Calculated properties

Formula, Functional, Remark, Energy of P in the substitutional position above its ground-state configuration there [eV], Relative stability of the P_Ru–V_Ru pair (energy above the most stable P state there) [eV], ΔE of the P interstitial or interstitialcy vs. the most stable P configuration there [eV]
P diffusion along the (20-21)[1-210] symmetric tilt grain boundary in hcp Ru, r²SCAN, this method missed its lab check, 0.00, 1.32, 1.36